anatase (O2Ti), diffusion of interstitial La, path: the lowest for long-range travel within one plane, charge +3; r2SCAN meta-GGA (remark: not checked against measurements); diffusion barrier 1.35 eV
TaC (Fm-3m), Ir migration by the vacancy mechanism, on C's site, paired with a vacancy of C; optB86b-vdW on r2SCAN geometries (remark: not checked against measurements; activation energies built on it missed their lab check); migration energy for three-dimensional diffusion 3.03 eV; maximum saddle-point energy of the dopant-moving jumps, with the lowest dopant–vacancy pair as zero 2.20 eV